gaseous [Lu(OiPr)3]2 was studied in PBE0-D3(BJ), where its min. d(Lu-O) (central atom–ligand) equals 1.994 Å, its max. Lu-O bond length (central atom to ligand) equals 2.191 Å, its q(Lu) of the central atom, IAO equals 1.25 e, its net atomic charge of the central lutetium atom by Bader partitioning equals 2.21 e and its d(M···M), M = central atom equals 3.390 Å.